## yttrium indium oxide Y6In2O in No. 225
TM results
calculated band gap: 0.00 eV

## Ti2Ge2Te7 in No. 12
PBEsol results
calculated band gap: 0.00 eV

## HfMnRhNi intermetallic in No. 111
PBEsol results
calculated band gap: 0.00 eV

## CoIrPt4Al8 intermetallic in No. 12
r2SCAN+rVV10 results
calculated band gap: 0.00 eV

## sodium uranium oxide NaUO3 in No. 221
TASK results
calculated band gap: 1.11 eV

## Au2CdSiS3Te in No. 8
HSE06 results
calculated band gap: 0.79 eV

## MgCd2Y3Au2Ag in No. 40
HSE06 results
calculated band gap: 0.00 eV

## BaGeF in No. 166
r2SCAN+D3(BJ) results
calculated band gap: 0.00 eV

## XA-type Fe2CoSi, +3% biaxial strain in the (001) plane, other dimensions held
HSE06 results
calculated band gap: 0.00 eV

## LaMn2Sn2 intermetallic in No. 139
HISS results
calculated band gap: 0.00 eV

## Pd2Ni3GeSi3 in No. 38, +2.4% shear strain between [010] and [100]
r2SCAN results
calculated band gap: 0.00 eV

## BaCo2Si in P63/mmc, -3.6% biaxial strain in the (0001) plane
PBEsol results
calculated band gap: 0.00 eV

## Zr2CrAg intermetallic in No. 123, +2% biaxial strain in the (001) plane, other dimensions held
vdW-DF3-opt2 results
calculated band gap: 0.00 eV

## CoCuIn intermetallic in No. 107
PBEsol results
calculated band gap: 0.00 eV

## cesium silver copper bromide Cs2AgCuBr6 in No. 139
vdW-DF-cx results
calculated band gap: 0.00 eV

## AuCu in Pm-3m, on the lattice of PdCu
r2SCAN results
calculated band gap: 0.00 eV